[DFT (PBEsol)] Nb2CN (P4/mmm): density of states within about 0.2 eV of the Fermi energy = 0.449 states/eV per atom, average Fermi velocity = 7.657 10⁵ m/s
[r2SCAN meta-GGA] NiZnSn2 (P-3m1): density of states within about 0.2 eV of the Fermi energy = 0.376 states/eV per atom, average Fermi velocity = 9.102 10⁵ m/s